{"compound": "rhombohedral InErTe2", "space_group": "R-3m, no. 166", "method": "r²SCAN", "remark": "4f moments left out", "net magnetic moment μ [μ_B/atom]": 0.0}
{"compound": "LiAlCl4", "space_group": "Cmcm", "method": "r2SCAN+rVV10", "net magnetic moment μ [μ_B/atom]": 0.0}
{"compound": "trigonal InSiTe3", "space_group": "P-31m, no. 162", "method": "rev-vdW-DF2", "net magnetic moment μ [μ_B/atom]": 0.0}
{"compound": "monoclinic Bi2O3", "space_group": "C2/c, no. 15", "method": "r2SCAN+rVV10", "net magnetic moment μ [μ_B/atom]": 0.0}
{"compound": "tetragonal CdMg", "space_group": "P4/mmm, no. 123", "method": "r²SCAN", "net magnetic moment μ [μ_B/atom]": 0.0}
{"compound": "orthorhombic Li2GeI4", "space_group": "Pnma, no. 62", "method": "r²SCAN", "net magnetic moment μ [μ_B/atom]": 0.0}
{"compound": "cubic Ru2NbLi", "space_group": "Fm-3m, no. 225", "method": "r²SCAN", "net magnetic moment μ [μ_B/atom]": 0.0}
{"compound": "calcite-type InBO3", "method": "r²SCAN", "net magnetic moment μ [μ_B/atom]": 0.0}
{"compound": "ZrNbC2", "space_group": "P63/mmc", "method": "PBEsol", "net magnetic moment μ [μ_B/atom]": 0.0}
{"compound": "rhombohedral Lu4NH4", "space_group": "R-3m, no. 166", "method": "r2SCAN+rVV10", "net magnetic moment μ [μ_B/atom]": 0.1}
{"compound": "orthorhombic Ba3Tl2I8", "space_group": "Pnma, no. 62", "method": "r2SCAN+rVV10", "net magnetic moment μ [μ_B/atom]": 0.0}
{"compound": "triclinic AlCdCl4", "space_group": "P-1, no. 2", "method": "HSE06+D3", "net magnetic moment μ [μ_B/atom]": 0.0}
{"compound": "monoclinic BiTlCl4", "space_group": "P2/c, no. 13", "method": "r2SCAN+rVV10", "net magnetic moment μ [μ_B/atom]": 0.0}
{"compound": "triclinic Ca5As3O12F apatite", "method": "r²SCAN", "net magnetic moment μ [μ_B/atom]": 0.0}
{"compound": "trigonal Al2SrSi2", "space_group": "P-3m1, no. 164", "method": "r2SCAN+rVV10", "net magnetic moment μ [μ_B/atom]": 0.0}
{"compound": "Ba3Sc2O5S", "space_group": "P4/mmm", "method": "r²SCAN", "net magnetic moment μ [μ_B/atom]": 0.0}
{"compound": "orthorhombic NaSCN", "space_group": "Pnma, no. 62", "method": "r²SCAN", "net magnetic moment μ [μ_B/atom]": 0.0}
{"compound": "cubic Ga4Pd4Ca3", "space_group": "I-43m, no. 217", "method": "r²SCAN", "net magnetic moment μ [μ_B/atom]": 0.0}
{"compound": "orthorhombic CaTlF3", "space_group": "Imma, no. 74", "method": "r2SCAN+rVV10", "net magnetic moment μ [μ_B/atom]": 0.0}
{"compound": "cubic BeLiGe", "space_group": "F-43m, no. 216", "method": "PBEsol", "net magnetic moment μ [μ_B/atom]": 0.0}
{"compound": "Zr3Sn", "space_group": "Fm-3m", "method": "PBE", "net magnetic moment μ [μ_B/atom]": 0.2}
{"compound": "rhombohedral SnPbF6", "space_group": "R-3, no. 148", "method": "PBEsol", "net magnetic moment μ [μ_B/atom]": 0.0}
{"compound": "monoclinic LaSeBr", "space_group": "P21/c, no. 14", "method": "r2SCAN+rVV10", "net magnetic moment μ [μ_B/atom]": 0.0}
{"compound": "cubic BiAu3", "space_group": "Pm-3n, no. 223", "method": "r²SCAN", "net magnetic moment μ [μ_B/atom]": 0.0}
{"compound": "Sr2H3I", "space_group": "P-3m1", "method": "r2SCAN+rVV10", "net magnetic moment μ [μ_B/atom]": 0.0}
{"compound": "monoclinic Mg2SbO6H3", "space_group": "Cm, no. 8", "method": "r2SCAN+rVV10", "net magnetic moment μ [μ_B/atom]": 0.0}
{"compound": "Y2CoRuGa", "space_group": "Imm2", "method": "r²SCAN", "net magnetic moment μ [μ_B/atom]": 0.3}
{"compound": "orthorhombic MgLi2SiS4", "space_group": "Pmn21, no. 31", "method": "r²SCAN", "net magnetic moment μ [μ_B/atom]": 0.0}
{"compound": "tetragonal Ba2KSbO", "space_group": "P4/mmm, no. 123", "method": "r2SCAN+rVV10", "net magnetic moment μ [μ_B/atom]": 0.0}
{"compound": "cubic InScCs2F6", "space_group": "Fm-3m, no. 225", "method": "r2SCAN+rVV10", "net magnetic moment μ [μ_B/atom]": 0.0}
{"compound": "cubic Tl7Tm", "space_group": "Im-3m, no. 229", "method": "r²SCAN", "remark": "4f moments left out", "net magnetic moment μ [μ_B/atom]": 0.0}
{"compound": "rhombohedral HfBBr", "space_group": "R3m, no. 160", "method": "r2SCAN+rVV10", "net magnetic moment μ [μ_B/atom]": 0.0}